Computed values

formula & symmetry & system & method & remark & result \\
\hline
La3 P1 Se2 & P$\bar{3}$m1, no. 164 & neutral nitrogen interstitial (N$_\text{i}$), 24 atoms/cell & DFT (r2SCAN) & - & DOS near E$_F$ (about ±0.4 eV) 0.324 states/eV per atom \\
L12 AuCu$_3$ & Pm$\bar{3}$m, no. 221 & zinc-for-copper substitution (Zn$_\text{Cu}$), 1 out of 24 & DFT-PBEsol & - & DOS near E$_F$ (about ±0.4 eV) 0.302 states/eV per atom \\
Al2 Hf2 Ir2 Mn1 Pt1 & P$\bar{4}$m2, no. 115 & - & DFT-PBEsol & - & atomic volume 15.1 Å3/atom \\
Cu5 Rh2 & P$\bar{1}$, no. 2 & - & DFT (r2SCAN) & - & a 4.451 Å; cell length b 6.136 Å; lattice constant c 6.751 Å \\
Ga2 La1 Ni4 Zr1 & P$\bar{6}$m2, no. 187 & lead-for-gallium substitution (Pb$_\text{Ga}$), 1 out of 8 & DFT-PBEsol & - & ΔE$_{sub}$ 1.35 eV \\
Rb2CoF6 & Fm-3m & - & TASK & - & highest spin magnetic moment among all atomic sites 3.538 μB \\
Hf2 Se8 Sn1 Zr1 & P3m1, no. 156 & arsenic-for-selenium substitution (As$_\text{Se}$) (site 3 of 8), 1 out of 24 & HSE06+D3(BJ) & doubtful & calculated widest DOS gap near the Fermi level E$_F$ 0.651 eV \\
Al1 Ga5 P6 & Pmm2, no. 25 & - & PBE0-1/3 & - & calculated widest DOS gap near the Fermi level E$_F$ 3.422 eV; calculated energy separation between the highest filled and lowest empty states 3.422 eV \\
Pd5 Zn1 & P$\bar{6}$2m, no. 189 & (10$\bar{1}$0) surface plane, film thickness 8.2 Å & MS-B86bl & - & DOS near E$_F$ (about ±0.2 eV) 1.657 states/eV per atom \\
Al1 Au1 Ta2 & P4/mmm, no. 123 & (110) surface plane, film thickness 6.0 Å & r2SCAN+rVV10 & - & calculated band gap E$_g$ 0.00 eV \\
Ba4 I5 Sb1 & C2/m, no. 12 & (010) surface plane, film thickness 10.1 Å & HSE12 & - & calculated lowest direct band-gap energy E$_{dir}$ 2.111 eV \\
NbIrNi4 & F-43m & neutral Ni vacancy, 24-atom cell & HSE03 & doubtful & total spin moment per cell 11.23 μB \\
Al1 In1 Zr2 & P4/mmm, no. 123 & neutral aluminum-on-indium antisite (Al$_\text{In}$), 32 atoms/cell & vdW-DF & doubtful: the average over energy may be far from the value at the Fermi level itself, and can even change the other way & DOS near E$_F$ (about ±0.4 eV) 0.684 states/eV per atom \\
Al1 N3 Sc1 Y1 & Cm, no. 8 & - & r2SCAN+D3(BJ) & doubtful: it includes the strain energy of another functional's geometry & alloy formation enthalpy from the C2/m parent compounds Sc$_2$AlN$_3$ and Y$_2$AlN$_3$ 50.25 meV atom⁻¹ \\
Cu2 Pd5 Sb1 & Fmmm, no. 69 & gallium-for-antimony substitution (Ga$_\text{Sb}$), 1 out of 4 & PET-OMAD-S (machine-learned potential) & - & ΔE$_{sub}$ -0.20 eV \\
NbIrCu4 & F-43m & Zn substituting for Cu, 1 in 16 & DFT-PBEsol & - & ΔE$_{sub}$ -0.21 eV \\